With r2SCAN+rVV10 with HSE06 band edges, we obtain for P4/nmm PrOBr(001) on F-43m CdTe(100) (remark: 4f levels left out) a barrier height for holes going from the film to the substrate of -2.78 eV and a barrier height for electrons going from the substrate to the film of 1.31 eV. With r2SCAN+rVV10 with HSE06 band edges, we obtain for the cubic MgS(100)/orthorhombic Rb₂PtS₂(001) interface a barrier height for holes going from the film to the substrate of -3.07 eV and a barrier height for electrons going from the substrate to the film of -1.64 eV.